DFT results

(010) UTi₂O₆ surface (#12), t_film = 5.6 Å / PBEsol+U+SOC / net spin moment: 0.17 Bohr magnetons per atom
MnFePt₃Ni₃ (#115), Ti on the Mn site (Ti(Mn)), 1 out of 4 / SevenNet-l3i5 (machine-learned potential) / substitution energy E_sub: -2.09 eV